Computed values

chalcopyrite CaGeN2 by r²SCAN -> mass density 4.45 g/cm^3, energy above the convex hull of competing phases 7 meV/atom, atomization energy per atom 4.68 eV/atom
Hf2ZnAl5 [No. 55] by r²SCAN -> mass density 7.01 g/cm^3, energy above the convex hull of competing phases 9 meV/atom, atomization energy per atom 4.47 eV/atom, DOS(EF) 0.28 per eV per atom
La7ScTi8Sb8O48 [No. 149] by r²SCAN -> mass density 5.47 g/cm^3, energy above the convex hull of competing phases 27 meV/atom, atomization energy per atom 5.95 eV/atom
ScIrAl5 [P4/mmm] by r²SCAN -> mass density 5.20 g/cm^3, energy above the convex hull of competing phases 9 meV/atom, atomization energy per atom 4.85 eV/atom, DOS(EF) 0.27 per eV per atom
FeV2Se4 [C2/m] by r²SCAN -> mass density 5.81 g/cm^3, energy above the convex hull of competing phases 38 meV/atom, atomization energy per atom 4.25 eV/atom, DOS(EF) 0.18 per eV per atom
Er2CdS4 [No. 227] by r2SCAN+rVV10 -> mass density 5.57 g/cm^3, energy above the convex hull of competing phases -8 meV/atom [experiment: density 5.47 g/cm³ (spinel, X-ray density)]
monoclinic Cu2GeS3 [Cc] by r²SCAN -> mass density 4.48 g/cm^3, atomization energy per atom 3.83 eV/atom [experiment: density 4.36 g/cm³]
AgHgVO4 [No. 5] by r²SCAN -> mass density 7.08 g/cm^3, energy above the convex hull of competing phases 28 meV/atom, atomization energy per atom 4.19 eV/atom